formula	symmetry	functional	electron effective mass m* [m₀]
orthorhombic PtGeTe	Pca21, orthorhombic	r2SCAN meta-GGA	0.50
triclinic C18H24K2O8S2	P-1, triclinic	r²SCAN+rVV10	4.60
Ca2GeP2	P21/c	r2SCAN meta-GGA	0.56
chalcopyrite MgSiAs2	I-42d	r2SCAN meta-GGA	0.36
rhombohedral Cm6TeO12	R-3, rhombohedral	r2SCAN meta-GGA	0.60
monoclinic PbSn2GeBr8	P2/m, monoclinic	r²SCAN+rVV10	0.41
orthorhombic Na7O2(PO4)	Ibam, orthorhombic	r2SCAN meta-GGA	0.46
GeSiON2	Cm	r2SCAN meta-GGA	0.46
monoclinic Sr2HoMoO6	P21/c, monoclinic	r²SCAN+U	1.20
monoclinic Re3S4Cl	P21/c, monoclinic	r2SCAN meta-GGA	2.40
monoclinic FrCo3O6	C2/m, monoclinic	r²SCAN+U	27.00
orthorhombic Ca3Al2N4	Pnnm, orthorhombic	r2SCAN meta-GGA	0.40